First-principles data

O-adsorbed Cu(100) (θ = 15.8 O/nm², initially adsorbate-free surface), surface area of 1.01 nm² per cell | r²SCAN+rVV10 (remark: a rebuilt layer, which a real surface needn't reach; from a provisional projection; r2SCAN+rVV10's magnetism here may be an artefact) | mean ICOHP per O–Cu bond, added O with 3 Cu neighbours -3.11 eV | avg. O-Cu bond order from ICOBI, added O on 3 Cu 0.39